DFT results

Fe3PtN (space group Pm-3m) / r2SCAN meta-GGA / maximum local magnetic moment 2.66 μB / saturation magnetisation μ_0M_s 1.79 T / absolute spin polarisation at the Fermi level 71 % / E(lowest non-FM order) − E(FM) 94.1 meV per magnetic atom [experiment: saturation moment per atom = 1.58 μB (fcc)]